DFT results

| Formula | Symmetry | Theory | Calculated band gap [eV] |
|---|---|---|---|
| Ba$_{2}$Sr$_{3}$SnS$_{6}$ | C2 | DFT-r2SCAN | 2.4 |
| Ti$_{2}$GaGe$_{3}$ | Amm2 | OFR2 | 0.0 |